First-principles data

Ba$_{3}$WInP$_{4}$ (P2$_{1}$/m) was studied in DFT (r2SCAN), where its volume equals 28.5 Å³/atom.

Within r²SCAN+rVV10, Cd$_{2}$Sc$_{2}$O$_{5}$ (C2/m) is found to have a volume of 12.9 Å³/atom.